Crystal	System	Functional	Remark	Intrinsic-atomic-orbital (IAO) charge of S (ground state) [e]
SiO2 on the polar planes of SiC (4H polytype)	added S atom (bonded to 1 H at 1.35 Å and 1 Si at 2.27 Å with an angle of 100°; 1.3 Å into the amorphous SiO2 from the interface at the Si face (0001) of 4H-SiC) at a Si dangling bond (backed by three C) with added SH (charge +1; spin moment 1 μB; 0.7 Å into the amorphous SiO2 from the interface at the Si face (0001) of 4H-SiC) in a stack	HSE06 hybrid DFT	one small model of the interface	0.17